DFT results

We ran r²SCAN on Ta in hcp Ru at the symmetric tilt grain boundary with boundary plane (202̄1) and rotation axis [12̄10] (one impurity atom per 0.72 nm²) (remark: not checked against measurements; the host has moments that may be an artifact) and found that its free-surface segregation energy from a substitutional site in bulk Ru (negative if bound) (solute left where the cleavage finds it) is -0.34 eV.